{"formula": "Cd(CH4N2S)2(SCN)2 (bis(thiourea) cadmium thiocyanate)", "sg": "P-1", "xc": "r2SCAN+rVV10", "hole mass (at 27° from a) [m_e]": 6.2, "hole mass (at 18° from [10−1]) [m_e]": 8.1, "hole mass (at 14° from the normal to the ac plane) [m_e]": 11}
{"formula": "V2Rh5Ir", "sg": "Amm2", "xc": "r²SCAN", "remark": "metallic, and in good metals electrons carry most of the heat", "bulk over shear modulus": 1.95, "longitudinal sound speed [km/s]": 6.27, "transverse sound speed [km/s]": 3.46, "mean sound speed [km/s]": 3.86, "Debye temperature [K]": 482, "minimum lattice thermal conductivity [W/(m K)]": 1.3}
{"formula": "SrCa2Bi2", "sg": "P-3m1", "xc": "r2SCAN+rVV10", "mean Bader basin volume (Sr) [Å³]": 22.7, "mean Bader basin volume (Ca) [Å³]": 17.3, "mean Bader basin volume (Bi) [Å³]": 65.3}
{"formula": "YCo2GeC", "sg": "Cmcm", "xc": "r²SCAN", "elastic constant (C11) [GPa]": 264, "elastic constant (C12) [GPa]": 90.0, "elastic constant (C13) [GPa]": 111, "elastic constant (C22) [GPa]": 279, "elastic constant (C23) [GPa]": 65.6, "elastic constant (C33) [GPa]": 296}